DFT results

crystal	symmetry	case	theory	remark	result
trigonal Ga$_{5}$InP$_{3}$Sb$_{3}$	P3m1, no. 156	-	PET-OMat-S (machine-learned potential)	without LO-TO splitting	highest Γ-point phonon frequency 330 1/cm
trigonal Cd$_{2}$InPt$_{9}$	P-3m1, no. 164	-	DFT (PBEsol)	-	cell volume per atom 15.8 Å3/atom
hexagonal Al$_{2}$IrMg$_{4}$Pt	P-6m2, no. 187	-	DFT (PBEsol)	without LO-TO splitting	highest Γ-point phonon frequency 357 1/cm
rhombohedral Al$_{7}$As$_{3}$P$_{2}$Sb$_{2}$	R3m, no. 160	-	GW (G0W0 from r²SCAN)	-	theoretical band gap E$_{g}$ 1.24 eV
rhombohedral OTa	R-3m, no. 166	at 16 GPa	PBEsol+SOC	-	DOS within ~0.2 eV of E$_{F}$ 0.404 states/eV per atom; mean Fermi velocity ⟨v$_{F}$⟩ 7.883 10⁵ m/s
triclinic CrMo$_{8}$W	P-1, no. 2	-	hybrid DFT (HSE06)	-	enthalpy of formation 0.14 eV/atom
monoclinic Sb$_{3}$ScSe$_{2}$Te$_{4}$	Pm, no. 6	-	r²SCAN+D3(BJ)	-	CBM effective mass 0.25 m_e
cubic O$_{3}$W	-	+3.6% biaxial strain in the (111) plane	PBEsol+SOC	-	lowest zone-centre optic mode frequency (negative when imaginary) -355.6 1/cm
trigonal CaP$_{2}$Zn$_{2}$	P-3m1, no. 164	+1.5% uniaxial strain along [11-20]	DFT (PBEsol)	-	theoretical minimum vertical band gap 0.890 eV
tetragonal Ba$_{4}$InMg	P4/mmm, no. 123	-	SCAN+rVV10	doubtful	DOS within ~0.2 eV of E$_{F}$ 0.754 states/eV per atom
tetragonal Cu$_{2}$Zr$_{3}$	I4/mmm, no. 139	-	DFT (r2SCAN)	-	enthalpy of formation -0.09 eV/atom
trigonal As$_{2}$CrHf	P-3m1, no. 164	+1% biaxial strain in the (0001) plane	PET-OMat-S (machine-learned potential)	-	cell volume per atom 18.7 Å3/atom
orthorhombic Mg$_{2}$SSe$_{2}$TeZn$_{2}$	Pmm2, no. 25	-	DFT (r2SCAN)	-	crystallographic density D$_{x}$ 4.109 g/cm3; ⟨d$_{NN}$⟩ 2.474 angstrom; a 4.141 angstrom; b 8.296 angstrom; cell length c 5.846 angstrom; average distance from Te to its 4 nearest neighbors 2.676 angstrom
Si2SeS2	Cc	on the lattice of Ge2SeS2	DFT (PBEsol)	-	theoretical band gap E$_{g}$ 1.93 eV
KRbCl2F2	Cmcm	-	HSE03	-	G$_{VRH}$ 6.89 GPa; Hill Young's modulus E$_{H}$ 18.49 GPa; highest Γ-point phonon frequency of the simulation cell 482.7 1/cm; formation energy referenced to the I4/mmm phases of RbClF and KClF 5.018 meV atom⁻¹; Hill-averaged Poisson ratio 0.341; polycrystalline longitudinal elastic wave velocity v$_{l}$ 3.285 km s⁻¹
tetragonal AlCMo	P4/nmm, no. 129	-	PET-MAD-S 1.6 (machine-learned potential)	-	bulk modulus 188 GPa
orthorhombic HfO$_{8}$Si$_{2}$Sn	Cmmm, no. 65	-	DFT (r2SCAN)	-	CBM effective mass 0.41 m_e
orthorhombic SeTe$_{5}$Zn$_{6}$	Pmm2, no. 25	-	r²SCAN+rVV10	-	theoretical band gap E$_{g}$ 1.59 eV
tetragonal AlNb$_{3}$W$_{2}$	P4/mmm, no. 123	on the lattice of V3W2Al	DFT (PBEsol)	-	c-axis resistivity–mean free path product 9.445 10⁻¹⁶ Ω m²
WHfO4	Imm2	on the lattice of WTiO4	DFT (PBEsol)	-	⟨d$_{NN}$⟩ 1.882 angstrom; average distance from the Hf site to its 5 nearest neighbors 1.975 angstrom
monoclinic CaCdO$_{4}$V	Cm, no. 8	-	revPBE0	-	cell volume per atom 13.8 Å3/atom
orthorhombic Ag$_{2}$Si$_{2}$Yb	Fmmm, no. 69	-	DFT (r2SCAN)	-	cell volume per atom 18.5 Å3/atom
tetragonal GeSi$_{6}$Sn	P-42m, no. 111	-	PET-OMAD-S (machine-learned potential)	-	bulk modulus 77 GPa
orthorhombic Cd$_{2}$In$_{2}$S$_{8}$Zn$_{3}$	F222, no. 22	-	HSEsol	-	lowest zone-centre optic mode frequency (negative when imaginary) 42.62 1/cm
cubic CdMg$_{3}$Te$_{4}$	P-43m, no. 215	-	hybrid DFT (HSE06)	-	cell volume per atom 34.1 Å3/atom
HfTiNi2W2	Imm2	-	MS1	-	enthalpy of formation -0.10 eV/atom
monoclinic Al$_{3}$CHf$_{6}$N$_{2}$	C2/m, no. 12	-	AM05	-	cell volume per atom 15.7 Å3/atom
rhombohedral Bi$_{2}$Ge$_{3}$S$_{6}$	R3m, no. 160	-	hybrid DFT (HSE06)	-	theoretical band gap E$_{g}$ 0.00 eV
tetragonal GeHfTi	I4/mmm, no. 139	-	SevenNet-l3i5 (machine-learned potential)	-	elastic constant C$_{44}$ 46.47 GPa; Hill-averaged Poisson ratio 0.336
Ir3Al5	P2/m	-	r²SCAN+SOC	-	DOS within ~0.2 eV of E$_{F}$ 0.270 states/eV per atom
trigonal Al$_{6}$AsP$_{2}$Sb$_{3}$	P3m1, no. 156	+3% biaxial strain in the (11-20) plane	DFT (PBEsol)	-	strain energy E$_{s}$ 18.13 meV atom⁻¹; mean biaxial stress (tension positive) 3.771 GPa
tetragonal Ga$_{2}$TaTi$_{4}$V	I4/mmm, no. 139	+1% biaxial strain in the (001) plane	DFT (r2SCAN)	-	cell volume per atom 16.1 Å3/atom